Simulation summary

Formula & Symmetry & Case & Functional & Remark & Surface energy σ [J m-2] \\
\hline
CdMnS2(11-20) surface & R3m & 6.1 Å film & DFT-PBE & not the ground state & 0.4 \\
ordered Sn0.2Ge0.8Te(010) surface & Cm & 8.4 Å film & SevenNet-l3i5 (machine-learned potential) & - & 0.3 \\
PdNi2(101) surface & I4/mmm & 5.2 Å film & MACE-MPA-0 (machine-learned potential) & - & 1.9 \\
ordered CoGe0.5Si0.5(100) surface & P21 & 9.0 Å film & SevenNet-0 (machine-learned potential) & - & 0.9 \\
ordered W0.5Mo0.5(100) surface & Cmmm & 11.1 Å film & DFT-PBEsol & doubtful: it includes the strain energy of another functional's geometry & 3.9 \\
NiAs-type PtSb & P63/mmc & (10-10) surface, 11.0 Å film & vdW-DF-C09 & doubtful: it includes the strain energy of another functional's geometry & 1.0 \\
TiTaC(11-20) surface & P3m1 & 6.1 Å film & DFT-PBEsol & - & 3.3 \\
rhombohedral LN(11-20) surface & R3c & 7.7 Å film & DFT-PBEsol & - & 1.2 \\
Cd2P3I(001) surface & C2/c & 3.7 Å film & revPBE & doubtful: it includes the strain energy of another functional's geometry & 0.3 \\
Hf2WTiC4(010) surface & C2/m & 7.9 Å film & DFT (r2SCAN) & doubtful: it includes the strain energy of another functional's geometry & 3.3 \\
WCu(110) surface & P4/mmm & 7.5 Å film & PET-OMAD-S (machine-learned potential) & - & 2.6 \\
ordered Ga0.5Al0.5As(11-20) surface & P3m1 & 6.0 Å film & DFT-PBEsol & - & 0.7 \\